[DFT (r2SCAN)] AgZnCr4S8 (F-43m) (remark: without LO-TO splitting): highest-frequency Γ mode without LO–TO splitting = 389 cm⁻¹
[DFT (r2SCAN)] Ag3AsS4 (No. 218) (remark: has imaginary modes; without LO-TO splitting): highest-frequency Γ mode without LO–TO splitting = 398 cm⁻¹
[DFT (r2SCAN)] SrGeRuO6 (No. 163) (remark: without LO-TO splitting): highest-frequency Γ mode without LO–TO splitting = 719 cm⁻¹
[r²SCAN+rVV10] MoO2(HPO4)·H2O (No. 11) (remark: has imaginary modes; without LO-TO splitting): highest-frequency Γ mode without LO–TO splitting = 3734 cm⁻¹
[DFT (r2SCAN)] AuIn5S8 (No. 216) (remark: without LO-TO splitting): highest-frequency Γ mode without LO–TO splitting = 367 cm⁻¹
[r²SCAN+rVV10] MgTeO3·6H2O (No. 146) (remark: without LO-TO splitting): highest-frequency Γ mode without LO–TO splitting = 3431 cm⁻¹
[DFT (r2SCAN)] AgScSi2O6 (No. 15) (remark: without LO-TO splitting): highest-frequency Γ mode without LO–TO splitting = 1029 cm⁻¹
[DFT (r2SCAN)] Gd5Y3O12 (No. 24) (remark: without LO-TO splitting): highest-frequency Γ mode without LO–TO splitting = 575 cm⁻¹
[DFT (r2SCAN)] Zn2(BO3)(OH) (No. 4) (remark: without LO-TO splitting): highest-frequency Γ mode without LO–TO splitting = 3545 cm⁻¹
[DFT (r2SCAN)] Ba2La4CuPtO10 (No. 65) (remark: without LO-TO splitting): highest-frequency Γ mode without LO–TO splitting = 698 cm⁻¹
[r²SCAN+U] In2VF4 (Pbam) (remark: without LO-TO splitting): highest-frequency Γ mode without LO–TO splitting = 401 cm⁻¹
[DFT (r2SCAN)] Sm2MgGe2 (P4/mbm) (remark: without LO-TO splitting): highest-frequency Γ mode without LO–TO splitting = 235 cm⁻¹
[DFT (r2SCAN)] Nb2Si2O8(SO4) (No. 9) (remark: without LO-TO splitting): highest-frequency Γ mode without LO–TO splitting = 1253 cm⁻¹
[r²SCAN+rVV10] WMo3Se4S4 (P3m1) (remark: without LO-TO splitting): highest-frequency Γ mode without LO–TO splitting = 462 cm⁻¹
[DFT (r2SCAN)] KBiF6 (No. 132) (remark: has imaginary modes; without LO-TO splitting): highest-frequency Γ mode without LO–TO splitting = 587 cm⁻¹
[DFT (r2SCAN)] SrErCuS3 (Cmcm) (remark: without LO-TO splitting): highest-frequency Γ mode without LO–TO splitting = 309 cm⁻¹
[DFT (r2SCAN)] BaMo3Se3 (No. 176) (remark: without LO-TO splitting): highest-frequency Γ mode without LO–TO splitting = 277 cm⁻¹
[r²SCAN+rVV10] GdScBr6 (No. 5) (remark: without LO-TO splitting): highest-frequency Γ mode without LO–TO splitting = 253 cm⁻¹
[DFT (r2SCAN)] Au2Ga2SeS3 (No. 5) (remark: has imaginary modes; without LO-TO splitting): highest-frequency Γ mode without LO–TO splitting = 377 cm⁻¹
[DFT (r2SCAN)] Rb2Ca2Si3O9 (Pc) (remark: without LO-TO splitting): highest-frequency Γ mode without LO–TO splitting = 1069 cm⁻¹
[r²SCAN+rVV10] SrCaTe4 (No. 125) (remark: without LO-TO splitting): highest-frequency Γ mode without LO–TO splitting = 204 cm⁻¹
[DFT (r2SCAN)] Al5As2PSe3 (Pmm2) (remark: without LO-TO splitting): highest-frequency Γ mode without LO–TO splitting = 445 cm⁻¹
[r²SCAN+rVV10] Ca6P3N (No. 148) (remark: without LO-TO splitting): highest-frequency Γ mode without LO–TO splitting = 387 cm⁻¹
[r²SCAN+U] BaCr(PO4)2 (No. 147) (remark: without LO-TO splitting): highest-frequency Γ mode without LO–TO splitting = 1138 cm⁻¹
[r²SCAN+U] CaFeF5 (No. 14) (remark: without LO-TO splitting): highest-frequency Γ mode without LO–TO splitting = 620 cm⁻¹
[DFT (r2SCAN)] BaPdF6 (No. 148) (remark: without LO-TO splitting): highest-frequency Γ mode without LO–TO splitting = 600 cm⁻¹
[DFT (r2SCAN)] PrRhSn (P-62m) (remark: without LO-TO splitting): highest-frequency Γ mode without LO–TO splitting = 189 cm⁻¹
[DFT (r2SCAN)] K2NaAlO3 (No. 67) (remark: without LO-TO splitting): highest-frequency Γ mode without LO–TO splitting = 806 cm⁻¹
[DFT (r2SCAN)] ZnNiCr4S8 (No. 216) (remark: has imaginary modes; without LO-TO splitting): highest-frequency Γ mode without LO–TO splitting = 391 cm⁻¹
[r²SCAN+rVV10] PdSiSeS2 (No. 12) (remark: without LO-TO splitting): highest-frequency Γ mode without LO–TO splitting = 556 cm⁻¹
[DFT (r2SCAN)] LiSiB6 (No. 64) (remark: without LO-TO splitting): highest-frequency Γ mode without LO–TO splitting = 991 cm⁻¹
[r²SCAN+rVV10] K2SrCdSb2 (No. 26) (remark: without LO-TO splitting): highest-frequency Γ mode without LO–TO splitting = 159 cm⁻¹